Calculated properties

r2SCAN meta-GGA gives tetragonal ordered ZnTe0.2Se0.8(210) surface (#82) a valence band maximum below the vacuum level of 5.82 eV. the study of a defect (r2SCAN, against HSE06's band edges) predicts that a hydrogen interstitial defect in monoclinic Sr6Si2O (#14) has a formation energy of the defect with the Fermi level at mid-gap, under growth conditions that favour it of -0.08 eV. r2SCAN meta-GGA predicts that the (100) surface of SrTa2Nb2O6 (P4/mmm) has an E_surf of 1.51 J/m². r2SCAN+rVV10 gives trigonal Zn3TeSe2 (#156) a modulus of rigidity (G) of 28 GPa and an E of 73 GPa. vdW-DF3-opt2 gives MgZn2Te3 (Cc) a mass per unit volume of 4.91 g cm⁻³ and a decomposition energy (negative if stable) of 12 meV/atom. r2SCAN meta-GGA predicts that the (100) face of cubic Nb6AuSb (niobium gold antimonide) (#200) has an E_surf of 1.98 J/m². HSE06 with spin-orbit coupling predicts that rhombohedral BiSbSi2Te6 (#146) has a difference between the direct and fundamental band gaps (HSE06+SOC) of 0.00 eV and a HSE06 energy gap without minus with spin-orbit interaction of 0.57 eV. r2SCAN meta-GGA gives orthorhombic LaNiC2 (lanthanum nickel carbide) (#38) an average volume per atom of 13.9 Å³ per atom.